Calculated properties

According to LDA, a (010) slab of strontium indium aluminum silicide (Sr3InAlSi2) [Imm2] (7.2 Å thin film) (remark: doubtful) has a N(E) within ~0.2 eV of EF of 0.536 states/eV per atom. According to r2SCAN+SOC, a (10-10) slab of Ca-Sn compound Ca3Sn [P63/mmc] (12.3 Å thin film) has a N(E) within ~0.2 eV of EF of 0.397 states/eV per atom.